Calculated properties

Calculations on In_Ga (site 4 of 4) in Ga₈P₇As [#42] (substituted fraction x = 1/24) with r2SCAN+D3(BJ) yield a substitution energy of 0.46 eV.
Calculations on Ta_Bi in rhombohedral bismuth telluride (substituted fraction x = 1/14) with vdW-DF2 (remark: doubtful: it includes the strain energy of another functional's geometry) yield a substitution energy of 1.15 eV.
With BEEF-vdW, we obtain for Sb substituting for Al (6-fold site) in δ-Al3Ni2 [P-3m1] (1 in 18) (remark: doubtful) a substitution energy of 1.37 eV.
With HSE06, we obtain for vanadium substituting for zirconium (site 3 of 3) in WTaZr₃C₅ [#160] (substituted fraction x = 1/12) (remark: doubtful: the result may have an error that comes from the set-up or the analysis) a substitution energy of 1.32 eV.